First-principles data

Ti23PdIr8 in I-4m2 by rMS-RPBEl -> density of states within about 0.4 eV of the Fermi level 1.192 states/eV per atom
tetragonal NaLiSeO4 in I-4, (100) face, 7.9-Å-thick slab by TASK -> ionization potential 7.85 eV
tetragonal Y-Sc compound YSc4 in I4/mmm, neutral Y(Sc) (next to 12 Sc), Y-rich case, periodic cell with 25 atoms by MACE-MPA-0 (machine-learned potential) -> defect formation energy 0.15 eV
ZrTi2Te6 in P-31m, In substituting for Ti, 1 in 6 by DFT-LDA (remark: doubtful: it includes the strain energy of another functional's geometry) -> substitution energy 2.28 eV
InGaP2 in Cm, neutral Ga vacancy (site 2 of 2), 32-atom cell, from the pure elements by r2SCAN+SOC -> defect formation energy 4.86 eV
trigonal CdZn2STe2 in P3m1 by DFT (PBEsol) -> computed band gap 0.65 eV
tetragonal barium manganese phosphide (BaMnP) in P4/nmm, (100) face, 5.7-Å-thick slab by HSE03 (remark: doubtful) -> work function 2.64 eV
orthorhombic titanium tungsten silicide (Ti3WSi8) in C222, In(Si) (next to 9 Si, 4 Ti and 1 W), 1 of 16 replaced by hybrid DFT (HSE06) -> density of states within about 0.4 eV of the Fermi level 0.245 states/eV per atom